DFT results

| formula | system | functional | number of tail bonds in the gauche conformation [per cell] | mean number of surface anchoring bonds [per molecule] | mean bond length between adsorbate S and surface Ni [Å] |
|---|---|---|---|---|---|
| bare (111)-oriented nickel surface | ordered monolayer of the thiol C11H25NS (R-SH → RS* + ½ H2, R = 11-aminoundecyl), 3.85 molecules/nm², 1 per cell | rev-vdW-DF2 | 0 | 3 | 2.19 |